First-principles data

compound	space group	functional	remark	formation energy [eV per atom]
Zr2Cu4Te5S	Cm	r2SCAN	-	-0.69
BiNa2Cs	Pmmn	r2SCAN	-	-0.51
LaSeS	Cm	N12	-	-1.69
RuTiScLaO6	R3	PBEsol	-	-2.76
Al5Ga3P5As3	Cm	LDA	doubtful: it includes the strain energy of another functional's geometry	-0.48
Ag4Mg4Sr3Ba	Amm2	LDA	doubtful: it includes the strain energy of another functional's geometry	-0.19
Pd8Se7S	P1	PET-MAD-S 1.6 (machine-learned potential)	-	-0.40
CuAg2SbSe4	I-42m	PBEsol	-	-0.08
Au2CuBa4	C2/m	MS-PBEl	doubtful: it includes the strain energy of another functional's geometry	-0.40
TiPb3O5	P2_1	rMS-RPBEl	doubtful: it includes the strain energy of another functional's geometry	-1.59
Sn3AsTe2	C2/m	PET-OMat-S (machine-learned potential)	-	-0.20
Co5Zr4Sc	P4/mmm	LDA	doubtful: it includes the strain energy of another functional's geometry	-0.24
AgPt6Zr	P4/mmm	PBEsol	-	-0.55
Mo4W2Ta2Ti	C2/m	r2SCAN	-	-0.14
BaSrTl4S4	P2/m	BEEF-vdW	-	-1.17
Zr4C3P	R-3m	HSE06	doubtful: it includes the strain energy of another functional's geometry	-1.14